- N2S3Cl2 [#4], isolated sheet, 2-layer stack: rVV10 (remark: doubtful) VBM depth below vacuum 5.79 eV